| Crystal | Space group | Case | Method | Remark | Result | expt. |
|---|---|---|---|---|---|---|
| C1 Ge2 O2 | I4̄m2, No. 119 | - | PBE+D3 | - | elastic constant C33 36.33 GPa; elastic constant C44 28.55 GPa; Poisson's ratio (Hill average) 0.178 | - |
| Al2 B5 N8 Sc1 | Cm, No. 8 | - | LDA | - | calculated band gap 2.27 eV | - |
| Ge3 N8 Si2 Sn1 | Pm, No. 6 | Ga-on-Si substitution (Ga_Si) (site 1 of 2), 1 out of 4 | rSCAN | doubtful | net spin moment of the cell 0.992 μB | - |
| Bi1 Sb3 Se2 Te4 | Cm, No. 8 | isolated sheet, 1-layer | HSE06 | - | calculated band gap 1.07 eV | - |
| HgP4 | P21/c | (010) surface, 13.0 Å film | PBEsol | - | ionization potential 4.88 eV | - |
| Fe1 Ni1 | - | film, in (110) orientation,, thickness ≈ 9 Å, indexed as {100} in the underlying cubic cell | PBEsol | - | lattice constant a 3.488 Å; lattice constant b 3.534 Å; mean distance to the nearest neighbour 2.438 Å; height between the outermost atoms 6.961 Å | - |
| Co1 Sc1 Si1 | Fmmm, No. 69 | - | PBEsol | - | density of states within about 0.4 eV of the Fermi level 0.763 states/eV per atom | - |
| Cu3 Zn1 | Pmmm, No. 47 | - | PBE | doubtful: it includes the strain energy of another functional's geometry | formation energy -0.04 eV/atom | Cu3 Zn1 (phase not stated): formation enthalpy = -30.1 kJ/mol, or -0.0781 eV/atom (298 K) |